First-principles data

ordered Zr$_{1.5}$Ti$_{0.5}$Rh (P4mm)
functional: r²SCAN
bare intraband plasma frequency ħω_p: 3.70 eV
smallest principal value of unscreened ħω_p: 3.02 eV
lowest-energy plasmon: 11.98 eV
Q$_{LSP}$ (−ε′/ε″) at 633 nm: 0.05
solar absorptance of an opaque sample: 39 %
VLT (10 nm film): 17 %

VCr$_2$C$_2$ (Cmcm)
functional: r²SCAN
vanadium electric field gradient (V$_{zz}$): -2.83 ×10²¹ V/m²
η of the EFG at V: 0.27
unsigned quadrupole coupling constant (QCC) of V: 3.56 MHz
frequency of the uppermost V NQR line: 0.757 MHz
chromium electric field gradient (V$_{zz}$): 2.69 ×10²¹ V/m²
η of the EFG at Cr: 0.52